DFT results

PET-OMat-S (machine-learned potential) run on Mn₂GaC (No. 12) finished: lowest zone-center optical phonon frequency (negative if imaginary) = 104.4 cm^-1
HSE06 run on paramontroseite vanadium(IV) oxide, ε_biax = -2.4% in the (010) plane (remark: doubtful) finished: computed E_g = 1.17 eV; vs experiment: unstrained VO2 (P21/c): band gap = 0.6 eV (298 K)
vdW-DF2 run on Nb₆Pt₃CuNi₂ (No. 12) finished: density of states N(E) averaged over approximately E_F ± 0.4 eV = 0.846 states/eV per atom, mixing energy relative to Nb₂PtNi and Nb₂PtCu in the P4/mmm structure = -1.206 meV/atom
LDA (VWN) run on NbFePt₂ (No. 123) finished: net magnetic moment μ = 0.24 Bohr magnetons per atom
PBEsol run on Ag₅Al (No. 123), uniaxial strain ∥ [100]: +1.5%, transverse dimensions constant (remark: without LO-TO splitting) finished: highest phonon wavenumber at q = 0 (without LO–TO splitting) = 242 cm^-1
DD-RSH-CAM run on Ga₂AlAsSb₂ (No. 44) finished: computed minimum direct energy gap = 1.220 eV
r2SCAN+SOC run on HfIn₂Zn (No. 119) finished: density of states N(E) averaged over approximately E_F ± 0.2 eV = 0.599 states/eV per atom, avg. Fermi velocity v_F = 5.434 10⁵ m/s
PBEsol run on ordered KSnSe₂.₅S₀.₅ (No. 1) (remark: doubtful) finished: static ε_r = 13.1